Simulation summary

The (111) face of Ta2Co6B (space group Fm-3m) (16.9 Å thick layer) was studied in SOGGA, where its density of states within about 0.2 eV of the Fermi energy equals 0.618 states/eV per atom, its spin polarisation near the Fermi level equals -48.80 % and its maximum atom-resolved spin moment equals 0.346 μ_B.

A neutral titanium antisite on the hafnium site (Ti_Hf) (site 1 of 2) in Hf4ZrTiN6 (space group P3) (36-atom supercell, referenced to the pure elements) was studied in PBEsol, where its defect formation energy equals 0.3 eV.

Within r2SCAN, Ba2TlPCl2 (space group P-6m2) is found to have a lattice constant a of 4.498 angstrom, a lattice parameter c of 11.93 angstrom, a ρ_calc of 4.613 g cm⁻³, an average nearest-neighbor distance ⟨d_NN⟩ of 3.214 angstrom and a minimum nearest-neighbour distance of 3.161 angstrom.

Within r2SCAN, the (11-20) face of BaPdAg2 (space group R-3m) (9.3 Å thick layer) is found to have an average nearest-neighbor distance ⟨d_NN⟩ of 2.841 angstrom, a geometric slab thickness excluding atomic radii of 7.028 angstrom and a minimum nearest-neighbour distance of 2.692 angstrom.

The (110) surface of Ba3O (space group Cmme) (6.0 Å film) was studied in PBEsol+D3(BJ), where its density of states within about 0.2 eV of the Fermi energy equals 1.330 states/eV per atom.

Within r2SCAN, a neutral missing bismuth atom (v_Bi) (12-fold site) in Ba2GeBi5 (space group I4mm) (cell size N_atoms = 32) is found to have an average outward movement of the atoms coordinating the defect site of -0.035 angstrom and a maximum host-atom displacement of 0.247 angstrom.

Nb substituting for Bi (site 2 of 2) in GeBi4Te7 (space group P-3m1) (1 in 12) was studied in rVV10, where its total magnetic moment per cell equals 2 μ_B and its maximum atom-resolved spin moment equals 1.437 μ_B.

Within r2SCAN, TiTa6W5 (space group Immm) is found to have a cell volume per atom of 17 Å3/atom.

Within PBEsol, the (100) surface of In3Al2P5 (space group C2) (13.5 Å film) is found to have a specific surface energy of 1.4 J m-2.

Within GAM, Pb2TeSe (space group Pmmm) is found to have a cell volume per atom of 36 Å3/atom.

Within PBEsol, CrPt5 (space group P4/mmm) is found to have a cell volume per atom of 14 Å3/atom.

Within PBEsol, a neutral missing aluminum atom (v_Al) (next to 6 Ni) in Hf2Ni3CuAl2 (space group P3m1) (cell size N_atoms = 32) is found to have a density of states within about 0.4 eV of the Fermi energy of 0.577 states/eV per atom.

Within PBEsol, a (100)-oriented slab of MnGe4Se5 (thickness of about 9 Å, with substitution of the outermost Ge by Pb) is found to have an average nearest-neighbor distance ⟨d_NN⟩ of 2.603 angstrom, a vertical distance between the top and bottom atoms of 8.423 angstrom and a separation between a replacement atom and the closest atom in the rest of the thin film of 2.788 angstrom.

Within vdW-DF-C09, Te substituting for Se (site 1 of 3) in Hg2Zn6S5Se3 (space group R3m) (1 in 9) (remark: doubtful: it includes the strain energy of another functional's geometry) is found to have an energy of substitution of 0.9 eV.

The (11-20) face of Hf2NiCu3Al2 (space group P3m1) (10.4 Å thick layer) was studied in HSE06 (remark: doubtful: it includes the strain energy of another functional's geometry), where its specific surface energy equals 2.1 J m-2.

A neutral thallium antisite on the iodine site (Tl_I) (next to 1 Fr and 5 Tl) in FrTl3I4 (space group Cmmm) (cell size N_atoms = 32) was studied in BEEF-vdW, where its total magnetic moment per cell equals 2.002 μ_B.

The (11-20) face of ScTlGeCl6 (space group P312) (10.0 Å thick layer) was studied in r2SCAN, where its IP equals 6.9 eV.

Within r2SCAN, Mg3ZnAl3 (space group P63/m) is found to have a lattice constant a of 7.869 angstrom, a lattice parameter c of 4.726 angstrom, a ρ_calc of 2.873 g cm⁻³, an average nearest-neighbor distance ⟨d_NN⟩ of 2.871 angstrom and a minimum nearest-neighbour distance of 2.846 angstrom.

Within LDA, the (010) surface of BeHgS2 (space group Pmn21) (7.6 Å film) is found to have a theoretical E_g^dir of 1.371 eV.

Within HSE06, Rb2PdP2 (space group Cmcm) is found to have a lattice constant a of 6.641 angstrom, a b-axis length of 14.52 angstrom and a lattice parameter c of 6.092 angstrom.

Hf4NO (space group P21/c) was studied in PBEsol, where its min. optical phonon freq. at Γ (imag. as negative) equals 94.96 cm^-1.

Within PET-MAD-S 1.6 (machine-learned potential), Ru10SiGe (space group C2/m) is found to have a Hill-averaged shear modulus G_H of 104.2 GPa, a modulus of elasticity (Hill average) of 274.2 GPa, a largest normal-mode wavenumber at the simulation cell's Brillouin-zone center of 267.4 cm^-1, an energy relative to the composition-weighted average of Ru5Ge and Ru5Si in their Cmmm forms of 1.703 meV per atom, a Poisson's ratio ν_H in the Hill approximation of 0.316 and a longitudinal sound speed in the polycrystalline material of 5.851 km/s.

Within r2SCAN+rVV10, the (010) face of Sc3InGaN5 (space group Imm2) (6.8 Å thick layer) is found to have a specific surface energy of 1.4 J m-2.

The (010) face of RhNbO4 (space group P2/c) (17.1 Å thick layer) was studied in r2SCAN, where its specific surface energy equals 1.6 J m-2.

InGaAl2S4Se2 (space group Cm) was studied in MS1 (remark: doubtful: it includes the strain energy of another functional's geometry), where its energy relative to the composition-weighted average of InAlS2Se and GaAlS2Se in their Cmc21 forms equals 7.142 meV per atom.

A substitutional boron impurity at the carbon site (B_C) in HfZrCN (space group I-4m2) (1 out of 8) was studied in r2SCAN, where its density of states within about 0.4 eV of the Fermi energy equals 0.232 states/eV per atom.

Ti7Fe4Co2 (space group C2/m) was studied in EAM (force field), where its Hill-averaged shear modulus G_H equals 55.01 GPa, its modulus of elasticity (Hill average) equals 146.5 GPa, its largest normal-mode wavenumber at the simulation cell's Brillouin-zone center equals 382.1 cm^-1, its energy relative to the composition-weighted average of Ti7Co6 and Ti7Fe6 in their R-3m forms equals -3.100 meV per atom, its Poisson's ratio ν_H in the Hill approximation equals 0.331 and its longitudinal sound speed in the polycrystalline material equals 6.030 km/s.

Within rev-vdW-DF2, an ultrathin sheet of Hf3TaSe8 (space group P2/m) (2-layer) is found to have a vacuum work function of 5.2 eV.

Within r2SCAN, a neutral silicon antisite on the manganese site (Si_Mn) (site 3 of 3) in Mn4Fe2GeSi (space group P-4m2) (cell size N_atoms = 32) is found to have an average outward movement of the atoms coordinating the defect site of -0.015 angstrom and a maximum host-atom displacement of 0.272 angstrom.

Within r2SCAN+rVV10, the (110) face of Sr4Mg3Ag (space group P4/mmm) (8.6 Å thick layer) is found to have a vacuum work function of 2.9 eV.

Zr substituting for Ti in TiNbCo6 (space group Fm-3m) (1 in 4) was studied in PBEsol, where its density of states within about 0.4 eV of the Fermi energy equals 1.248 states/eV per atom.

Within r2SCAN+D3(BJ)-ATM, the (010) face of Y2ZnSn (space group P21/m) (4.2 Å thick layer) is found to have a specific surface energy of 1.3 J m-2.